Computed values

Crystal  Space group  Method  Result
Si2BAs  I-42d, No. 122  DFT (r2SCAN)  net moment 0.0 μB per atom
SrCdSn2O6  R3  DFT (r2SCAN)  volume 14 Å³ per atom